formula  space group  theory  remark  result
(100)-oriented NbPtAl surface  Cmcm, No. 63  DFT-r2SCAN  -  surface energy γ 2.28 J/m2
AuScS2  R-3m, No. 166  DFT-HSE06  -  calculated band gap 2.21 eV
NaCa15Ir8Ta8O48  P1, No. 1  DFT-r2SCAN  the magnetic order is undecided  magnetic moment per atom 0.01 μB per atom
Cs2Na3Sc15In12Te32  R-3m, No. 166  r²SCAN+rVV10  -  magnetic moment per atom 0.00 μB per atom